DFT results

## gas-phase dissociative electron attachment e⁻ + NbF4(OiPr) → NbF3(OiPr) + F⁻
B2GP-PLYP-D3(BJ)//ωB97X-D3(BJ) results
remark: not checked against measurements
thermochemical threshold energy at 0 K: 2.09 eV